Formula, Space group, System, Method, Average DOS within approximately ±0.4 eV of the Fermi level [states/eV per atom]
HfTiMoNi, F-43m, "point defect Va(Mo)^×, calculated in a cell of 32 atoms", r²SCAN+rVV10, 0.661